First-principles data

orthorhombic Au$_2$Pd$_3$Zr (Cmmm, orthorhombic), -2% biaxial strain in the (001) plane | LAK | density of states within about 0.2 eV of the Fermi level 0.341 states/eV per atom
cubic PtIr (Pm$\bar{3}$m, cubic) | DFT (PBEsol) | density of states within about 0.2 eV of the Fermi level 1.513 states/eV per atom | mean Fermi velocity 3.438 10⁵ m/s
monoclinic CuRh$_2$Ir$_2$ (Cm, monoclinic) | DFT (PBEsol) | density of states within about 0.2 eV of the Fermi level 0.976 states/eV per atom
tetragonal AuRh$_2$Zr (P4/mmm, tetragonal) | vdW-DF-cx | density of states within about 0.2 eV of the Fermi level 0.818 states/eV per atom | mean Fermi velocity 3.176 10⁵ m/s